Computed values

We ran PBE on a 2D slab of ordered In₀.₇₅Ga₀.₂₅Te (using the In₃GaSe₄ cell parameters) (remark: doubtful) and found that its ionisation energy is 4.77 eV. When a 2D slab of BaSb₂Te₄ is calculated with PBEsol, the ionisation energy is 5.35 eV. We ran PBEsol on a sheet of Hf2S3Se and found that its ionisation energy is 5.93 eV. We ran HSE06@PBE on a 2D slab of ordered W₀.₅Mo₀.₅Te₂ (isotropic in-plane strain of +1.2%) and found that its ionisation energy is 4.94 eV. When a 2D slab of Sn₂BiNbO₆ (isotropic in-plane strain of +3.2%) is calculated with BLYP, the ionisation energy is 5.27 eV. We ran r2SCAN on a 2D slab of ZrS₂ and found that its ionisation energy is 6.81 eV. When a 2D slab of CrGaS₂Cl₂ (using the CrGaS₂Br₂ cell parameters) is calculated with r2SCAN (remark: doubtful), the ionisation energy is 6.77 eV. We ran MS2 on a 2D slab of InSbSe₃ (using the BiSbSe₃ cell parameters) (remark: doubtful) and found that its ionisation energy is 5.52 eV. When a sheet of Cr2IBr5 (+1% biaxial strain in its plane) is calculated with PBEsol (remark: doubtful), the ionisation energy is 6.08 eV. We ran PBEsol on a sheet of WMoS4 (+1.5% biaxial strain in its plane) and found that its ionisation energy is 5.81 eV. When a sheet of CdF2 is calculated with PW91, the ionisation energy is 8.92 eV. When a sheet of SnZr2S6 is calculated with PBE, the ionisation energy is 6.66 eV.